Calculated properties

* monoclinic CuP$_3$O$_9$ [No. 9]: r2SCAN meta-GGA Cu 3d PDOS per atom integrated over occupied states 8.8, centroid of the occupied Cu 3d PDOS (E$_{VBM}$ = 0) -3.47 eV, P 3p PDOS per atom integrated over occupied states 1.1, centroid of the occupied P 3p PDOS (E$_{VBM}$ = 0) -6.00 eV, O 2p PDOS per atom integrated over occupied states 5.0, centroid of the occupied O 2p PDOS (E$_{VBM}$ = 0) -3.11 eV